FrCoS2O8 (P-1)
functional: r2SCAN+U
hole effective mass m_h* at 18° from the (100) normal: 4.8 mₑ
effective mass of holes in a direction inclined at 8° to [1−1−1]: 6.5 mₑ
hole effective mass at 19° from the b axis: 20 mₑ

Co3OF5 (P21)
functional: HSE06
calculated E_gap: 2.7 eV

CoFeCa2B2 (P-4m2)
functional: r2SCAN+rVV10
mean Ca Bader volume: 21.1 Å^3
mean Fe Bader volume: 11.9 Å^3
mean Co Bader volume: 12.3 Å^3
mean B Bader volume: 16.1 Å^3

Ni14VSi (P4/mmm)
functional: r2SCAN
mean V Bader volume: 8.9 Å^3
mean Ni Bader volume: 10.7 Å^3
mean Si Bader volume: 10.8 Å^3